{"compound": "bare TiN(100)", "system": "reaction [C2H5O]* + HfCl4 → Cl* + [C2H5O]HfCl3 at a full inhibitor layer of ethanol (bound by EtOH → C2H5O* + ½ H2; 6.7 per nm²), less one molecule per cell,, 1.78 nm² cell, gas at 10 Pa", "method": "transition-state theory on optB88-vdW//r2SCAN+rVV10", "remark": "not checked against measurements; from a constrained structure, not a true saddle; in the adsorbed product the ligand only bridges to the surface; the constraint may raise the top; the products lie above the transition state; with estimated vibrations", "log10 of the site-normalized net reaction rate in s⁻¹ at 150 °C, with competing channels neglected": 0.3, "log10 of the site-normalized net reaction rate in s⁻¹ at 250 °C, with competing channels neglected": 0.0, "log10 of the site-normalized net reaction rate in s⁻¹ at 350 °C, with competing channels neglected": -0.1}
{"compound": "Ru(0001) with a (2×2) overlayer of 0.25 ML O in hcp hollow sites", "system": "tricarbonyl(trimethylenemethane)ruthenium adsorbed on a full inhibitor layer of (dimethylamino)trimethylsilane (bound by SiMe3(NMe2) → SiC3H9* + C2H6N*; 1.1 per nm²), 1.76 nm² cell", "method": "transition-state theory on optB88-vdW//r2SCAN+rVV10", "remark": "not checked against measurements; the inhibitors move aside, over an unknown barrier; with estimated vibrations", "Arrhenius activation energy of molecular desorption at 250 °C [eV]": 1.38, "decadic logarithm of the molecular desorption rate constant in s⁻¹ at 150 °C": 4.2, "decadic logarithm of the molecular desorption rate constant in s⁻¹ at 250 °C": 7.4, "decadic logarithm of the molecular desorption rate constant in s⁻¹ at 350 °C": 9.5}
{"compound": "clean W(110)", "system": "reaction SiH3(NiPr2) → SiH2(NiPr2)* + H* (SiH3(NiPr2) = (diisopropylamino)silane) at a full inhibitor layer of aniline (bound by aniline → C6H6N* + ½ H2; 2.7 per nm²), 1.48 nm² cell", "method": "optB88-vdW//r2SCAN+rVV10", "remark": "not checked against measurements; a higher saddle may lie on the way; an unconfirmed saddle", "ΔE‡ relative to the separated reactants [eV]": -1.07, "activation barrier relative to the adsorbed state [eV]": 0.46}
{"compound": "methyl-functionalized amorphous SiO₂ (model of SiOCH) with 2.8 Si-CH₃/nm² and 1.4 OH/nm²", "system": "(1,3-cyclohexadiene)(methylcyclopentadienyl)iridium adsorbed on a full inhibitor layer of (dimethylamino)trimethylsilane (bound by SiMe3(NMe2) + H* → SiC3H9* + C2H7N; 0.7 per nm²), 1.45 nm² cell", "method": "ωB97M-V//r2SCAN+rVV10", "remark": "not checked against measurements; one patch of a glass that a learned potential made; the slab may have a lower form", "non-dissociative adsorption energy (negative if bound) [eV]": -0.76}
{"compound": "amorphous HfO₂ surface with an OH density of 6.7 nm⁻²", "system": "reaction Hf(NMe2)4 → HfC8H24N4(H)* (in which the surface's O-H bond parts, with what it took from the surface in brackets; Hf(NMe2)4 = tetrakis(dimethylamido)hafnium) at a full inhibitor layer of p-toluidine (bound by toluidine + OH* → C7H8N* + H2O; 4.2 per nm²), 1.19 nm² cell", "method": "r2SCAN+rVV10", "remark": "one patch of a glass that a learned potential made", "reacting N-H distance at the transition state [Å]": 1.24, "reacting O-H distance at the transition state [Å]": 1.35}
{"compound": "clean Cu(110)", "system": "HfCl4 adsorbed on a full inhibitor layer of butanethiol (bound by BuSH → C4H9S* + ½ H2; 5.6 per nm²), 1.08 nm² cell", "method": "transition-state theory on optB88-vdW//r2SCAN+rVV10", "remark": "not checked against measurements; with estimated vibrations", "decadic logarithm of the molecular desorption rate constant in s⁻¹ at 150 °C": 12.4}